{"formula": "tetragonal HfTiMoPd", "sg": "P4mm", "xc": "PET-OMat-S (machine-learned potential)", "volume [Å³/atom]": 17.1}
{"formula": "rhombohedral CaPdCu2", "sg": "R3m", "xc": "HISS", "volume [Å³/atom]": 19.3}
{"formula": "orthorhombic Ca3SeTe2", "sg": "Immm", "xc": "LDA", "harmonic mean of the directional hole effective masses [m_0]": 0.309}
{"formula": "tetragonal Zr2MoAu", "sg": "P4/mmm", "case": "shear strain of +1.5% between the [100] and [001] directions", "xc": "PBEsol", "remark": "doubtful: differences from other cells or methods may come from unequal k-meshes, smearings or other settings", "lowest zone-centre optic mode frequency (negative when imaginary) [1/cm]": 105.7}
{"formula": "cubic Cs2RbIrH6", "sg": "Fm-3m", "xc": "r2SCAN+D3(BJ)-ATM", "static dielectric constant κ": 7.8}
{"formula": "Cd3Hg3SeTe5", "sg": "Pmm2", "xc": "r²SCAN", "remark": "without LO-TO splitting", "maximum zone-center phonon frequency (no LO-TO splitting) [1/cm]": 163}
{"formula": "tetragonal LiYS2", "sg": "I4_1/amd", "xc": "r²SCAN", "remark": "without LO-TO splitting", "maximum zone-center phonon frequency (no LO-TO splitting) [1/cm]": 293}
{"formula": "orthorhombic MgP2", "sg": "Pna2_1", "xc": "LDA", "harmonic mean of the directional hole effective masses [m_0]": 0.769}
{"formula": "tetragonal BaSc2O2", "sg": "I4/mmm", "xc": "BLYP", "N(E) within ~0.2 eV of EF [states/eV per atom]": 0.491, "G_VRH [GPa]": 19.48, "Young's modulus E in the Hill approximation [GPa]": 50.14, "c11 [GPa]": 95.39, "c12 [GPa]": 18.66, "c13 [GPa]": 24.41}
{"formula": "tetragonal Ca2Sn2AsP", "sg": "P4mm", "xc": "r²SCAN", "N(E) within ~0.2 eV of EF [states/eV per atom]": 0.227, "Drude ħω_p (rms average over x, y and z) [eV]": 4.380, "intraband plasma energy for polarisation parallel to the basal plane [eV]": 5.205, "Drude plasma frequency for light polarized along c [eV]": 1.836, "product of resistivity and electron mean free path, averaged over directions [10⁻¹⁶ Ω m²]": 25.54, "ρλ figure of merit for basal-plane transport [10⁻¹⁶ Ω m²]": 18.92}
{"formula": "rhombohedral Mg2Pb3S5", "sg": "R-3m", "case": "+1% uniaxial strain parallel to [1-100]", "xc": "r²SCAN", "strain energy [meV per atom]": 0.495, "uniaxial stress (+ tensile, − compressive) [GPa]": 0.687}
{"formula": "monoclinic LaGa3O6", "sg": "Pc", "xc": "PBEsol", "bulk modulus K [GPa]": 168}
{"formula": "trigonal LaAuMgSb2", "sg": "P3m1", "xc": "AM05", "calculated band gap [eV]": 0.34}
{"formula": "tetragonal HfAg2", "sg": "P4/nmm", "xc": "r²SCAN", "lowest zone-centre optic mode frequency (negative when imaginary) [1/cm]": 64.20}
{"formula": "monoclinic Na4AuIBrCl", "sg": "P2/m", "case": "+1.6% uniaxial strain parallel to [001]", "xc": "MACE-MPA-0 (machine-learned potential)", "volume [Å³/atom]": 28.7}
{"formula": "TePCl", "sg": "P3m1", "xc": "HSE06+D3", "calculated band gap [eV]": 1.70}
{"formula": "rhombohedral Na2RuBr6", "sg": "R-3", "xc": "HSE06", "net magnetization [μB/atom]": 0.22}
{"formula": "tetragonal AlN (aluminum nitride)", "sg": "P4_2/mnm", "case": "ε_biax = +2% in the (110) plane", "experiment": "unstrained AlN (P63mc): thermal conductivity = 170 W/(m K) (manufacturer's data); unstrained AlN (phase not stated): thermal conductivity = 209 W/(m K) (ceramic, sintered with 5% Y2O3 + 1.0% C, yttrium aluminate second phase); unstrained AlN (wurtzite, P63mc): thermal conductivity = 2.5 W/(cm K) (single crystal, 300 K)", "xc": "r²SCAN", "lowest zone-centre optic mode frequency (negative when imaginary) [1/cm]": 140.6, "mean phonon thermal conductivity κph at a temperature of 300 K [W m-1 K-1]": 208.6, "in-plane (⊥ c) lattice thermal conductivity at 300 K [W m-1 K-1]": 180.7, "c-axis component of the lattice thermal conductivity tensor at 300 K [W m-1 K-1]": 264.4, "isotropic average of the lattice thermal conductivity tensor at 300 K in the absence of isotopic disorder [W m-1 K-1]": 208.8}
{"formula": "AgTlGeSe4", "sg": "I-4", "xc": "r²SCAN", "volume [Å³/atom]": 27.1}
{"formula": "Ge5S4Te", "sg": "I-4m2", "xc": "HSE06", "remark": "doubtful: it relaxed to a cell whose proportions differ from the given one's by over 8%", "formation energy [eV atom⁻¹]": 0.13}
{"formula": "hexagonal CoPt5", "sg": "P-62m", "xc": "SevenNet-0 (machine-learned potential)", "bulk modulus K [GPa]": 231}
{"formula": "tetragonal NaLi2AgI4", "sg": "I-42m", "case": "-3% uniaxial strain parallel to [110]", "xc": "r2SCAN+D4", "strain energy [meV per atom]": 1.098, "uniaxial stress (+ tensile, − compressive) [GPa]": -0.340}
{"formula": "tetragonal W5Mo3", "sg": "P4/mmm", "xc": "optB86b-vdW", "N(E) within ~0.2 eV of EF [states/eV per atom]": 0.485}
{"formula": "monoclinic NbVO5", "sg": "P2_1/m", "xc": "r2SCAN+D3(BJ)", "average distance from V to the nearest atom [Å]": 1.650, "average distance from Nb to the nearest atom [Å]": 1.703}
{"formula": "BaSrCuSb2", "sg": "Cmc21", "xc": "r²SCAN", "N(E) within ~0.2 eV of EF [states/eV per atom]": 0.593}
{"formula": "tetragonal NaLiHgSiSe4", "sg": "I-4", "xc": "rMS-RPBEl", "formation energy [eV atom⁻¹]": -0.66}
{"formula": "monoclinic Lu4S2TeSeH4", "sg": "C2/m", "xc": "PBEsol", "bulk modulus K [GPa]": 94}
{"formula": "FeRh2In", "sg": "P4/mmm", "case": "at 9 GPa", "xc": "r²SCAN", "lattice parameter a [Å]": 3.049, "unit-cell parameter c [Å]": 6.159, "theoretical density [g/cc]": 10.92, "⟨dNN⟩ [Å]": 2.613, "minimum distance from In to its nearest neighbors [Å]": 2.726, "longest In–X distance (X = first-shell neighbor) [Å]": 3.079}
{"formula": "Heusler TiCo2Al", "sg": "Fm-3m", "case": "+3.6% biaxial strain in the (001) plane", "xc": "EAM (force field)", "volume [Å³/atom]": 14.0}
{"formula": "orthorhombic SrScAgSe3", "sg": "Cmcm", "xc": "PBEsol", "lowest zone-centre optic mode frequency (negative when imaginary) [1/cm]": 43.67}
{"formula": "Pb6SnTe7", "sg": "R-3m", "xc": "r²SCAN", "remark": "doubtful", "CBM effective mass [m_0]": 0.16}
{"formula": "trigonal Cs6OSe2", "sg": "P-3m1", "case": "using the Cs6OPo2 cell parameters", "xc": "r²SCAN", "⟨dNN⟩ [Å]": 3.087, "average Se-site bond length (12 nearest neighbors) [Å]": 4.131}